Calculated properties

Crystal	Case	Theory	Remark	Result
monoclinic hafnium oxide	lithium dopant on a hafnium site (Li_Hf), charge state -3	DFT (PBEsol)	rough, as an atom is too loosely held to be harmonic	stretching force constant between Li and O (the 7th nearest O) -0.8 eV/Å²
ZrCp(NMe2)3 adsorbed on hydroxylated α-Al2O3(0001), with 15.3 bridging OH per nm²	molecularly adsorbed at 0.73 per nm²	rev-vdW-DF2//r2SCAN+rVV10	not checked against measurements	adsorption energy (negative if bound) -0.96 eV
cyclo[CH2CH2CHCHCH] adsorbed on the Al-terminated (001) surface of θ-CuAl2	-	rev-vdW-DF2	this method missed its lab check	formation energy (against CH4(g) and H2(g)) 4.03 eV
a-InGaZnO4 obtained at a quenching rate of 3 K ps⁻¹	O atom (neighbours Zn at 1.98 Å (which has 4 O), In at 2.13 Å (6 O), Ga at 2.18 Å (5 O), In at 2.20 Å (6 O)), undefected host, quenched structure no. 1	LAK ΔSCF on r2SCAN geometries	not checked against measurements; a learned potential made the glass	core-level O 1s binding-energy shift (relative to its element's mean in the defect-free film) -0.33 eV
H-terminated Si(001)-(2×1) with rebonded SB steps	reaction BH3(g) + H* → BH2* + H2(g) (exchange with a surface group; the two bonds swap partners) at a surface Si atom that is rebonded to a step, surface supercell of 4.73 nm²	r2SCAN+rVV10	the saddle covers only a later part of the step	B-Si distance at the transition state (a bond that the reaction forms) 1.97 Å; H-H distance at the transition state (a bond that the reaction forms) 0.75 Å; B-H distance at the transition state (a bond that the reaction breaks) 2.17 Å; Si-H distance at the transition state (a bond that the reaction breaks) 2.95 Å; lower bound on the transition state's imaginary frequency 245 cm-1
C2H6 on the (111) surface of iridium	-	optB88-vdW//rev-vdW-DF2	the same calculation in rev-vdW-DF2 missed its lab check on binding energies	harmonic free energy of adsorption at 10 Pa (200 °C) 0.64 eV; harmonic free energy of adsorption at 10 Pa (300 °C) 0.83 eV; harmonic free energy of adsorption at 10 Pa (400 °C) 1.02 eV
the gas-phase dissociative ionization e⁻ + GaHCl → GaH + Cl⁺ + 2 e⁻	-	CCSD(T)//ωB97X-D3(BJ)	not checked against measurements	thermochemical threshold energy at 0 K 15.74 eV
gaseous Se(OEt)2	name: diethoxoselenium	ωB97M-V//ωB97X-D3(BJ)	-	Se 4p share of the orbital emptied by vertical ionization 83 %; O 2p share of the orbital emptied by vertical ionization 11 %; root-mean-square radius of the orbital emptied by vertical ionization 1.5 Å
loss of CO from CoBr(CO) to give CoBr in the gas phase	-	ωB97M-V//ωB97X-D3(BJ)	not checked against measurements; unsure, as CCSD(T) disagrees	bond dissociation energy at 0 K 1.52 eV
dissociative ionization of gaseous LaO(OH) to LaO⁺ + OH + 2e⁻ by electron impact	-	CCSD(T)//ωB97X-D3(BJ)	not checked against measurements	thermochemical threshold energy at 0 K 9.89 eV
the gas-phase dissociative electron attachment e⁻ + PbBr → Pb⁻ + Br	-	PBE0-D3(BJ)//ωB97X-D3(BJ)	not checked against measurements	thermochemical threshold energy at 0 K 2.33 eV
Si + Ga system (two neutral atoms in free space)	interaction energy as a fraction of the bare internuclear repulsion, lowest state identified	scalar-relativistic r2SCAN	not checked against measurements	screening function (0.2 Å apart) 0.265; screening function (0.25 Å apart) 0.207; screening function (0.3 Å apart) 0.163; screening function (0.35 Å apart) 0.128; screening function (0.4 Å apart) 0.102; screening function (0.45 Å apart) 0.0826
amorphous In2O3	In atom (neighbours O at 2.08, 2.09, 2.12, 2.20 and 2.46 Å; nearest metal In at 3.26 Å; 3.09 Å from the defect) at interstitial H (charge +1; as a hydroxyl; nearest metals In at 2.9 Å, In at 2.9 Å, In at 2.9 Å, In at 3.1 Å and In at 3.1 Å)	r2SCAN ΔSCF	not checked against measurements; a learned potential made the glass; without the cell's charged background, about 0.2 eV higher per unit of positive charge	core-level In 3d binding-energy shift (relative to its element's mean in the defect-free film) 0.28 eV
an N dangling bond (backed by three Ga) near the interface of Al2O3 on GaN(0001)	1.3 Å into the GaN from interface 2, the N face, (000-1), of GaN against Al2O3	hybrid DFT (HSE06)	one site in one model; this method failed its lab check on Si and SiC	transition level above valence band of GaN (0/-1) 1.35 eV; transition level below conduction band of GaN (0/-1) 1.86 eV; transition level above valence band of amorphous Al2O3 (0/-1) 2.80 eV; transition level below conduction band of amorphous Al2O3 (0/-1) 2.63 eV
amorphous SiO2 with 4.1×10¹⁴ OH/cm²	reaction Ru(acac)2(CO)2 → Ru(acac)2(CO)* + CO (Ru(acac)2(CO)2 = bis(acetylacetonato)dicarbonylruthenium) at a full inhibitor layer of acetic acid (bound by AcOH + OH* → C2H3O2* + H2O; 3.4 per nm²), supercell area of 1.45 nm²	HSE06-D3(BJ)//r2SCAN+rVV10	not checked against measurements; an unconfirmed saddle; crowded by its periodic images; one patch of a glass that a learned potential made; the slab has a lower form	activation barrier (from the adsorbed state) 2.06 eV
AlH2F on the (0001) surface of ruthenium	-	RPBE//rev-vdW-DF2	the same calculation in rev-vdW-DF2 missed its lab check on binding energies	harmonic free energy of adsorption at 10 Pa (200 °C) -1.68 eV; harmonic free energy of adsorption at 10 Pa (300 °C) -1.43 eV; harmonic free energy of adsorption at 10 Pa (400 °C) -1.18 eV